DFT results

| compound | symmetry | system | method | calculated band gap [eV] |
|---|---|---|---|---|
| Mn2N | P-31m | spins 120° order | HSE06 | 0.00 |